InBiLi$_{2}$S$_{4}$ (No. 10)
functional: DFT (r2SCAN)
optical permittivity ε$_{opt}$: 7.42
lowest optical phonon frequency: 56 cm⁻¹
highest Γ-point phonon frequency including LO–TO splitting: 353 cm⁻¹
maximum principal refractive index n$_{max}$: 2.86
average Born effective charge of In: 3.54 e

GaHgF$_{4}$ (No. 10)
functional: DFT (r2SCAN)
optical permittivity ε$_{opt}$: 2.67
frequency of the lowest Γ-point optical mode: -73 cm⁻¹
highest Γ-point phonon frequency including LO–TO splitting: 635 cm⁻¹

Bi$_{3}$YO$_{6}$ (No. 31)
functional: DFT (r2SCAN)
optical permittivity ε$_{opt}$: 5.31
frequency of the lowest Γ-point optical mode: -20 cm⁻¹
highest Γ-point phonon frequency including LO–TO splitting: 685 cm⁻¹

Y2(CN2)3 (C2/m)
functional: DFT (r2SCAN)
optical permittivity ε$_{opt}$: 3.47
frequency of the lowest Γ-point optical mode: 112 cm⁻¹
highest Γ-point phonon frequency including LO–TO splitting: 2256 cm⁻¹

Na2(NO2)(NO3) (P1)
functional: DFT (r2SCAN)
optical permittivity ε$_{opt}$: 2.18
frequency of the lowest Γ-point optical mode: 61 cm⁻¹
highest Γ-point phonon frequency including LO–TO splitting: 1483 cm⁻¹
average polar-mode frequency ⟨ω⟩: 110 cm⁻¹

Ta$_{2}$SrK$_{2}$O$_{7}$ (No. 139)
functional: DFT (r2SCAN)
optical permittivity ε$_{opt}$: 3.84
frequency of the lowest Γ-point optical mode: 67 cm⁻¹
highest Γ-point phonon frequency including LO–TO splitting: 821 cm⁻¹

Ta$_{3}$Li$_{4}$Na$_{5}$S$_{12}$ (No. 31)
functional: DFT (r2SCAN)
optical permittivity ε$_{opt}$: 3.66
frequency of the lowest Γ-point optical mode: 17 cm⁻¹
highest Γ-point phonon frequency including LO–TO splitting: 455 cm⁻¹
average polar-mode frequency ⟨ω⟩: 179 cm⁻¹

MoCs$_{2}$O$_{2}$S$_{2}$ (No. 15)
functional: DFT (r2SCAN)
optical permittivity ε$_{opt}$: 3.37

cubic As1 K1 Rb2 (Fm-3m)
functional: DFT (r2SCAN)
optical permittivity ε$_{opt}$: 5.86

TaNa$_{5}$O$_{5}$ (No. 15)
functional: DFT (r2SCAN)
optical permittivity ε$_{opt}$: 2.76
frequency of the lowest Γ-point optical mode: 82 cm⁻¹
highest Γ-point phonon frequency including LO–TO splitting: 765 cm⁻¹

SnGeS$_{2}$ (No. 160)
functional: DFT (r2SCAN)
optical permittivity ε$_{opt}$: 6.98
frequency of the lowest Γ-point optical mode: 21 cm⁻¹
highest Γ-point phonon frequency including LO–TO splitting: 350 cm⁻¹

AlCsO$_{2}$ (No. 71)
functional: DFT (r2SCAN)
optical permittivity ε$_{opt}$: 2.57
frequency of the lowest Γ-point optical mode: -52 cm⁻¹
highest Γ-point phonon frequency including LO–TO splitting: 857 cm⁻¹